Computed values

Crystal & Symmetry & System & Functional & Result \\
\hline
MgTi3Co4 & R-3m & neutral Mg-on-Co antisite (next to 6 Co, 3 Mg and 5 Ti), 32-atom cell, from the pure elements & DFT (PBEsol) & defect formation energy 1.94 eV \\
C6 Hf1 Ta5 & P4/mmm, no. 123 & - & DFT (r2SCAN) & density of states within about 0.4 eV of the Fermi level 0.281 states/eV per atom \\